DFT results

[DFT (r2SCAN)] S substituting for Ni at the coincidence interface of Si-terminated NiSi2(111) with Ti-terminated TiN(111), one solute atom per 0.88 nm², matched at 7:12 surface cells, rotated by 10.9°, TiN strained by -2.8% and -2.8% (remark: not checked against measurements; an idealized interface, with no sites tried inside the TiN; the conductor would break within itself first): free-surface segregation energy from a substitutional site in bulk NiSi2 (negative if bound) (solute on the TiN fracture surface) = -5.78 eV